Calculated properties

Within GGA-PBEsol, Ti4AlC2Sb (P-6m2) is found to have a ΔH$_{f}$ of -0.8 eV atom⁻¹.

orthorhombic TlNbO$_{4}$ (Cmmm, no. 65) was studied in GGA-PBEsol, where its ΔH$_{f}$ equals -1.9 eV atom⁻¹.

Within r²SCAN, monoclinic Cr$_{3}$Te$_{4}$ (ferromagnetic configuration) (remark: doubtful: it includes the strain energy of another functional's geometry) is found to have a ΔH$_{f}$ of -0.4 eV atom⁻¹.

Within SCAN, cubic perovskite BaTiO$_{3}$ (remark: doubtful: it includes the strain energy of another functional's geometry) is found to have a ΔH$_{f}$ of -3.4 eV atom⁻¹. When BaTiO3 (P4mm) is measured, the formation enthalpy is -1659.8 kJ/mol (298 K).

Within r²SCAN, VCrB7C (Pm) (remark: doubtful: it includes the strain energy of another functional's geometry) is found to have a ΔH$_{f}$ of -0.2 eV atom⁻¹.

Within LAK, trigonal Au$_{3}$InGe$_{4}$ (P$\bar{3}$m1, no. 164) (remark: doubtful: it includes the strain energy of another functional's geometry) is found to have a ΔH$_{f}$ of 0.3 eV atom⁻¹.

monoclinic MoOsSe$_{2}$Te$_{2}$ (P2/m, no. 10) was studied in GGA-PBE, where its ΔH$_{f}$ equals -0.1 eV atom⁻¹.

tetragonal Ti$_{2}$CS$_{2}$ (I4/mmm, no. 139) was studied in LDA (remark: doubtful: it relaxed to a cell whose proportions differ from the given one's by over 8%), where its ΔH$_{f}$ equals -0.9 eV atom⁻¹.